DFT results

Q: What does DD-PBE0 on HSE06 geometries give for Si on Al's site next to Si on Al's site in alpha-Al2O3 (space group R-3c) (charge +1, spin 1/2, about C1 symmetry, nucleus: Al with 6 O at 1.84 to 1.98 Å, 3.36 Å from the atom with the most spin) (remark: this charge is never the stable one)?
A: The quadrupole coupling eQVzz/h of ²⁷Al is 2.82 MHz and the net spin on the atom (in its Voronoi cell) is 0.005 electrons.

Task: estimate the HSE06 result for Tc_Al in 2H-aluminum nitride (charge +2, spin 1, about C3v symmetry, nucleus: Al with 4 N at 1.86 to 1.97 Å, 3.07 Å from the atom with the most spin, mean of 3 alike).
Answer: quadrupole coupling eQVzz/h of ²⁷Al 10.7 MHz, field-gradient asymmetry η 0.34, net spin on the atom (in its Voronoi cell) 0.010 electrons, net s spin on the atom (in its PAW sphere) 0.003 electrons, net p spin on the atom (in its PAW sphere) 0.005 electrons and net d spin on the atom (in its PAW sphere) 0.002 electrons

Q: What does HSE06 give for the Zn_Ga–Al_Ga pair in monoclinic gallium(III) oxide (charge +1, spin 1, on the Ga site with 4 O at a mean 1.84 Å and the Ga site with 6 O at a mean 2.00 Å, about C1 symmetry, nucleus: Al with 6 O at 1.87 to 1.99 Å, part of the defect, 1.97 Å from the atom with the most spin)?
A: The quadrupole coupling eQVzz/h of ²⁷Al is 3.06 MHz, the field-gradient asymmetry η is 0.77, the net spin on the atom (in its Voronoi cell) is -0.006 electrons, the net s spin on the atom (in its PAW sphere) is -0.002 electrons, the net p spin on the atom (in its PAW sphere) is -0.003 electrons and the net d spin on the atom (in its PAW sphere) is -0.001 electrons.

Q: What does r2SCAN on HSE06 geometries give for the C_i–Al_C pair in carbon (space group Fd-3m) (charge -2, spin 1/2, about Cs symmetry, nucleus: Al with 5 C at 1.80 to 2.04 Å, part of the defect, 2.4 Å from the atom with the most spin)?
A: The quadrupole coupling eQVzz/h of ²⁷Al is -8.04 MHz and the net spin on the atom (in its Voronoi cell) is 0.003 electrons.